{"formula": "GaAl6BSb8", "sg": "P-42m", "xc": "PET-OMAD-S (machine-learned potential)", "lowest Γ-point phonon frequency excluding acoustic modes (imaginary reported as negative) [cm-1]": 52.02}
{"formula": "rubidium thallium telluride RbTlTe", "sg": "Pnma", "xc": "PET-MAD-S 1.6 (machine-learned potential)", "lowest Γ-point phonon frequency excluding acoustic modes (imaginary reported as negative) [cm-1]": 17.16}
{"formula": "cadmium mercury zinc sulfide CdHgZnS3", "sg": "P3m1", "xc": "Stillinger-Weber (force field)", "lowest Γ-point phonon frequency excluding acoustic modes (imaginary reported as negative) [cm-1]": 56.37}
{"formula": "SnPb4SeTe4", "sg": "R3m", "xc": "PET-OMAD-S (machine-learned potential)", "lowest Γ-point phonon frequency excluding acoustic modes (imaginary reported as negative) [cm-1]": 32.08}
{"formula": "lead tin sulfide PbSnS2", "sg": "R-3m", "xc": "LDA", "lowest Γ-point phonon frequency excluding acoustic modes (imaginary reported as negative) [cm-1]": 54.96}
{"formula": "CaSO4", "sg": "F-43m", "case": "+2% uniaxial strain along [111], other dimensions held", "xc": "r2SCAN", "lowest Γ-point phonon frequency excluding acoustic modes (imaginary reported as negative) [cm-1]": 47.14, "mean electronic dielectric constant ε_∞": 1.768, "zero-frequency electronic refractive index (directional average)": 1.329, "n_e − n_o": 0.002, "experiment": "unstrained CaSO4 (anhydrite, Cmcm): electronic permittivity 2.5 (polycrystal, optical frequencies), refractive index 1.569 (at 589 nm), size of the birefringence 0.043 (single crystal, at 589 nm)"}
{"formula": "Pb2SiC", "sg": "Cm", "xc": "LDA", "lowest Γ-point phonon frequency excluding acoustic modes (imaginary reported as negative) [cm-1]": 19.19}
{"formula": "titanium vanadium oxide TiVO4", "sg": "Pmc21", "xc": "MACE-MPA-0 (machine-learned potential)", "lowest Γ-point phonon frequency excluding acoustic modes (imaginary reported as negative) [cm-1]": 18.31}
{"formula": "ordered Cd2NiSe1.5Te1.5", "sg": "Pm", "xc": "SevenNet-l3i5 (machine-learned potential)", "lowest Γ-point phonon frequency excluding acoustic modes (imaginary reported as negative) [cm-1]": 11.10}
{"formula": "HfZr3O8", "sg": "C2/m", "xc": "PBE", "lowest Γ-point phonon frequency excluding acoustic modes (imaginary reported as negative) [cm-1]": 88.38}
{"formula": "ordered Sn0.25Si0.75", "sg": "Fmm2", "case": "under uniaxial strain of +3% in the [001] direction", "xc": "PET-MAD-S 1.6 (machine-learned potential)", "lowest Γ-point phonon frequency excluding acoustic modes (imaginary reported as negative) [cm-1]": 113.8}
{"formula": "BiAsSe2Te", "sg": "R3m", "xc": "PBE+D3(BJ)", "lowest Γ-point phonon frequency excluding acoustic modes (imaginary reported as negative) [cm-1]": 53.44}
{"formula": "SnSiC2", "sg": "P63mc", "case": "-0.5% uniaxial strain along [0001]", "xc": "PBE", "lowest Γ-point phonon frequency excluding acoustic modes (imaginary reported as negative) [cm-1]": 83.64, "mean electronic dielectric constant ε_∞": 8.416}
{"formula": "ordered Zn0.5Cd0.5Se0.75Te0.25", "sg": "Pmm2", "xc": "PBE", "lowest Γ-point phonon frequency excluding acoustic modes (imaginary reported as negative) [cm-1]": 37.78}
{"formula": "scandium niobium hydride ScNbH2", "sg": "Pmmm", "case": "under uniaxial strain of +0.8% in the [100] direction", "xc": "MACE-MPA-0 (machine-learned potential)", "lowest Γ-point phonon frequency excluding acoustic modes (imaginary reported as negative) [cm-1]": 121.1}
{"formula": "KO3Cl", "sg": "R3m", "case": "lattice fixed to that of KO3Br", "xc": "PBE", "lowest Γ-point phonon frequency excluding acoustic modes (imaginary reported as negative) [cm-1]": 63.50, "mean electronic dielectric constant ε_∞": 2.267, "zero-frequency electronic refractive index (directional average)": 1.506, "n_e − n_o": -0.122, "experiment": "unstrained KO3Cl (P21/m): size of the birefringence 0.115 (at 589 nm); unstrained KO3Cl (monoclinic, P21/m): refractive index 1.409 (at 589 nm, lower of two listed indices)"}